Computed values

SiO₂(0001) (α-quartz) bearing 9.7 F nm⁻², etch step (*O)2SiF2 + F(g) → (*O)SiF3 + *O• (F• breaking the Si-O back bond, from the Si side), surface area of 1.44 nm² per cell; HSE06-D3(BJ)//r²SCAN+rVV10 with a ωB97M-V cluster correction (remark: not checked against measurements); adsorption energy E_ads prior to reaction, with negative values for exothermic adsorption: -0.07 eV; energy change from the separated reactants to the product: -0.46 eV